Calculated properties

| compound | space group | functional | polycrystalline longitudinal sound velocity [km/s] | shear sound speed (polycrystalline) [km/s] | Debye temperature from elastic wave velocities [K] |
|---|---|---|---|---|---|
| ordered HgAl0.5Ga1.5Se2 | Cm, No. 8 | r²SCAN | 2.458 | 1.381 | 151.1 |